Simulation summary

r2SCAN+rVV10 predicts that orthorhombic CaSr2Sb2 (space group Cmc21, orthorhombic) has a CBM effective mass of 0.35 m0.
PBEsol predicts that GePtO4 (space group I41md) has a CBM effective mass of 0.44 m0.